Computed values

We ran r²SCAN+SOC on a copper-for-silver substitution in monoclinic Ti₂AgAl₃ in C2/m, no. 12 (1/6 substitution) and found that its ΔE_sub is -0.29 eV.

We ran r²SCAN on a bromine-for-sulfur substitution (site 3 of 3) in rhombohedral Cd₅ZnS₅Se in R3, no. 146 (1/10 substitution) and found that its ΔE_sub is 1.09 eV.

When Zn substituting for As (next to 4 Y and 2 Zr) in Y3ZrAs4 in Cmmm (1 in 16) is calculated with r²SCAN, the ΔE_sub is 3.19 eV.

We ran r²SCAN on Al substituting for Ga (16-fold site) in Y7Ga3N2 in P2/m (1 in 6) and found that its ΔE_sub is 0.36 eV.

When a lanthanum-for-barium substitution in tetragonal Ba₂AuGa₃Al₄ in P4̄m2, no. 115 (1/8 substitution) is calculated with rMS-RPBEl (remark: doubtful: it includes the strain energy of another functional's geometry), the ΔE_sub is -0.76 eV.

We ran HSE06 on Ni substituting for Pd in Hf2PdCu2 in P4/mbm (1 in 6) and found that its ΔE_sub is 1.33 eV.

We ran MS-B86bl on a tantalum-for-hafnium substitution in rhombohedral Mg₂Hf₂Pt₃ in R3̄m, no. 166 (1/8 substitution) (remark: doubtful: it includes the strain energy of another functional's geometry) and found that its ΔE_sub is 1.57 eV.

When a potassium-for-rubidium substitution in orthorhombic RbH₃O₂ in Cmc2₁, no. 36 (1/6 substitution) is calculated with LDA (remark: doubtful: it includes the strain energy of another functional's geometry), the ΔE_sub is -0.04 eV.

We ran r²SCAN on a chlorine-for-oxygen substitution (site 1 of 4) in tetragonal BaNb₇O₉ in P4/mmm, no. 123 (1/18 substitution) and found that its ΔE_sub is 3.30 eV.

We ran r²SCAN+rVV10 on a germanium-for-silicon substitution (next to 1 Ir, 1 Si and 7 Y) in monoclinic Y₂IrSi₂ in C2/m, no. 12 (1/12 substitution) and found that its ΔE_sub is -0.13 eV.

We ran r²SCAN on Zn substituting for Cu in MgScCu2 in P4/mmm (1 in 16) and found that its ΔE_sub is -0.17 eV.

We ran PET-OMat-S (machine-learned potential) on a silicon-for-tin substitution in rhombohedral Co₄Ga₃Sn in R3̄m, no. 166 (1/4 substitution) and found that its ΔE_sub is -1.25 eV.

When a niobium-for-zirconium substitution (12-fold site) in trigonal Zr₆SiSb₂ in P31m, no. 157 (1/18 substitution) is calculated with WC (remark: doubtful: it includes the strain energy of another functional's geometry), the ΔE_sub is 0.72 eV.

When Mo substituting for Ni in δ-Al3Ni2 in P-3m1 (1 in 12) is calculated with HSE06, the ΔE_sub is 3.37 eV.

When a phosphorus-for-carbon substitution (3-fold site) in monoclinic Y₂Cr₂C₃ in C2/m, no. 12 (1/12 substitution) is calculated with PBEsol, the ΔE_sub is -0.78 eV.

When a sulfur-for-arsenic substitution in orthorhombic In₃AlAsSb₃ in Amm2, no. 38 (1/4 substitution) is calculated with HSE06, the ΔE_sub is 0.30 eV.